Simulation summary

CsTl3F4 [Pm], (010) surface / r²SCAN+rVV10 / E_surf: 0.22 J m-2
monoclinic Zr2ON2 (11-1) [C2/c] / GGA-PBEsol / E_surf: 1.44 J m-2
bismuthinite (bismuth(III) sulfide), (100) slab / r²SCAN+rVV10 / E_surf: 0.30 J m-2
monoclinic MgBeSi2N4 (010) [Pc] / r²SCAN+rVV10 / E_surf: 2.48 J m-2
monoclinic CsK2B6O10Br (010) [Cm] / r2SCAN meta-GGA / E_surf: 1.04 J m-2
SrCaLaBiO6 [Pc], (111) surface / r2SCAN meta-GGA / E_surf: 1.10 J m-2
tetragonal Cs2AuN3 (102) [P4/mbm] / r²SCAN+rVV10 / E_surf: 0.28 J m-2
ZrOs2 [P63/mmc], (11-23) surface / r2SCAN meta-GGA / E_surf: 2.90 J m-2
tetragonal CsSrRu4As4 (001) [P4/mmm], another cut / r2SCAN meta-GGA / E_surf: 0.56 J m-2
rhombohedral Ac4Ti3O12 (11-26) [R-3] / r2SCAN meta-GGA / E_surf: 1.17 J m-2
orthorhombic ordered HgTe0.25S0.75 (010) [Pmn21] / r²SCAN+rVV10 / E_surf: 0.27 J m-2
monoclinic Mn4ScN5 (101) [C2/m] / r2SCAN meta-GGA / E_surf: 1.06 J m-2
cubic SiC53 (110) [F-43m] / r2SCAN meta-GGA / E_surf: 4.59 J m-2
orthorhombic NbCoSi (012) [Pnma], no spin / r2SCAN meta-GGA / E_surf: 2.92 J m-2
chalcopyrite copper gallium telluride (111) [I-42d] / r2SCAN meta-GGA (remark: may be polar) / E_surf: 0.48 J m-2
GaAl2Te3 [Cmc21], (130) surface / r²SCAN+D4 / E_surf: 0.54 J m-2
Ca7SnTe8F48 [R3m], (01-12) surface / r2SCAN meta-GGA (remark: perhaps lowered by a distortion) / E_surf: 0.18 J m-2
orthorhombic CsNi20N4 (010) [Cmmm] / RPBE / E_surf: 0.49 J m-2
tetragonal Cd14SiTe16 (101) [I-42m] / r²SCAN+rVV10 (remark: may be polar) / E_surf: 0.45 J m-2
monoclinic Y3SiTe2 (100) [C2/m] / r²SCAN+rVV10 / E_surf: 0.41 J m-2
tetragonal Fe3B [I-4], (112) surface / r2SCAN meta-GGA / E_surf: 2.57 J m-2
orthorhombic Ba2Ac2GeSe2S (100) [Pmma] / r²SCAN+rVV10 / E_surf: 0.54 J m-2
monoclinic LaPtAuSn2 (110) [P21/m] / r2SCAN meta-GGA / E_surf: 1.01 J m-2
monoclinic AgPd7O12 (001) [P2/m] / r2SCAN meta-GGA / E_surf: 0.70 J m-2
monoclinic Ag2Mg7SnTe10 (001) [P2] / r²SCAN+rVV10 / E_surf: 0.49 J m-2
cubic NiRu8Zn7Sb8 (110) [Fm-3m], no spin / r²SCAN+rVV10 / E_surf: 1.65 J m-2
orthorhombic HfZr3N (211) [Pmn21] / r2SCAN meta-GGA / E_surf: 1.91 J m-2
KY2SbTe2 [P-3m1], (01-12) surface / r²SCAN+rVV10 / E_surf: 0.50 J m-2
cubic barium fluoride (110) [Fm-3m] / r2SCAN meta-GGA / E_surf: 0.46 J m-2; vs experiment: BaF2 (Fm-3m): surface energy 0.28 J/m² (single crystal, solid-vapour)
YPt2Sn [P63/mmc], (21-30) surface / r2SCAN meta-GGA / E_surf: 1.41 J m-2
trigonal Ba2SrMgTa2O9 (01-12) [P3m1] / r2SCAN meta-GGA / E_surf: 1.07 J m-2
CaBe2N2 [I4/mcm], (103) surface / r2SCAN meta-GGA / E_surf: 1.26 J m-2